| crystal | symmetry | case | theory | remark | result | measured |
|---|---|---|---|---|---|---|
| trigonal Sr₂Zn₆Sn₃ | P31m | neutral zinc vacancy (8-fold site), 33-atom supercell, elemental reference states | r2SCAN | doubtful: it includes the strain energy of another functional's geometry | formation energy 0.84 eV | - |
| hexagonal SrRh₆SiAs₃ | P6̄m2 | neutral antisite silicon on the arsenic sublattice, 33-atom supercell, elemental reference states | PBEsol | - | formation energy -0.57 eV | - |
| monoclinic SrMg₅Se₅S | Cm | - | LDA | doubtful: it includes the strain energy of another functional's geometry | energy of mixing from SrMg5Se6 and SrMg5S6 in the C2/m structure 5.494 meV/atom | - |
| Mo2S3Te | Pmc21 | neutral Mo-on-Te antisite, 24-atom cell | DD-RSH-CAM | - | calculated widest gap near the Fermi level 0.890 eV; calculated gap between filled and empty levels 0.890 eV; net spin moment of the cell 2 μB; largest spin moment on one atom 2.357 μB | - |
| monoclinic cadmium pyrotantalate | C2/m | - | HSE06 | - | onset of strong absorption (10 per μm) 5.566 eV; reflectance at 589 nm 9.588 %; refractive index at 589 nm 1.897; extinction coefficient at 589 nm 0.000; refractive index at 193 nm 2.396; extinction coefficient at 193 nm 0.519 | - |
| triclinic Au₇Ag₃ | P1̄ | neutral antisite silver on the gold sublattice (site 1 of 4), periodic cell with 30 atoms | r2SCAN | - | density of states within about 0.4 eV of the Fermi level 0.246 states/eV per atom | - |
| AlSCl | P3m1 | - | HSE06+D3 | - | lattice constant a 3.624 Å; lattice constant c 6.325 Å; density 2.181 g/cm³; mean distance to the nearest neighbour 2.150 Å; mean spacing of the layers 6.325 Å | AlSCl (orthorhombic): density = 1.87 g/cm³ |
| Ca2Ru2BC | P4mm | - | SCAN | doubtful: it includes the strain energy of another functional's geometry | energy of mixing from CaRuB and CaRuC in the P4/nmm structure -0.021 meV/atom | - |
| tetragonal MgTi₄Rh₅ (1 1 0) surface | P4/mmm | 6.6 Å thick film | r2SCAN | doubtful | density of states within about 0.2 eV of the Fermi level 0.499 states/eV per atom | - |
| CuPt-type PdAg | - | neutral silver vacancy, Pd-rich limit, 32-atom supercell | HSE06 | doubtful: it includes the strain energy of another functional's geometry | formation energy 0.97 eV | - |
| TaW3Si8 | C2/m | - | PBEsol | - | volume 13.7 Å³ per atom | - |
| CsRb4Br5 | I4/mmm | (110) surface, 13.9 Å film | PBEsol | - | electron affinity 1.56 eV | - |
| tetragonal Hf₂AgAuCu₈ | P4̄m2 | - | r2SCAN | - | density of states within about 0.4 eV of the Fermi level 0.411 states/eV per atom; energy of mixing from HfAuCu4 and HfAgCu4 in the F-43m structure -1.322 meV/atom | - |
| TiTa2Nb2C4 | Cm | - | rev-vdW-DF2 | doubtful: it includes the strain energy of another functional's geometry | formation energy -0.74 eV per atom | - |
| tetragonal La₂Pd₃Zn₄Al | P4̄m2 | neutral zinc vacancy (site 2 of 3), 30-atom supercell, elemental reference states | r2SCAN | - | formation energy 1.09 eV | - |
| tetragonal K₂Mg₂AsBi | P4mm | - | PBEsol | - | calculated band gap 0.60 eV | - |
| tetragonal NbCr₂Pd₉ | P4/mmm | neutral antisite palladium on the niobium sublattice, periodic cell with 48 atoms | r2SCAN | - | mean outward shift of the defect site's first shell of neighbours 0.037 Å; largest shift of a host atom 0.050 Å | - |
| trigonal Zr₃Pt₂AuAl₃ | P31m | - | r2SCAN | - | density of states within about 0.4 eV of the Fermi level 0.484 states/eV per atom | - |
| tetragonal Ti₃VFe₄ (1 1 0) surface | P4/mmm | 6.1 Å thick film | PBEsol | - | density of states within about 0.2 eV of the Fermi level 1.040 states/eV per atom; spin polarisation near the Fermi level -26.47 %; largest spin moment on one atom 0.724 μB | - |
| Ir3In7 | Im-3m | neutral In interstitial, 40-atom cell | r2SCAN | doubtful | net spin moment of the cell 0.500 μB; largest spin moment on one atom 0.061 μB | - |
| hexagonal W₂SeTe₃ | P6̄m2 | neutral antisite selenium on the tungsten sublattice (site 3 of 3), 48-atom supercell, elemental reference states | rVV10 | - | formation energy 1.92 eV | - |
| Hf3SnS8 | R-3m | - | PET-MAD-S 1.6 (machine-learned potential) | - | volume 23.3 Å³ per atom | - |
| monoclinic Al₃VO₆ | Cm | - | r2SCAN | - | formation energy -3.11 eV per atom | - |
| orthorhombic Co₃RhCu₄Al₈ | Imm2 | - | LDA | doubtful: it includes the strain energy of another functional's geometry | energy of mixing from RhCuAl2 and CoCuAl2 in the Cmme structure 5.355 meV/atom | - |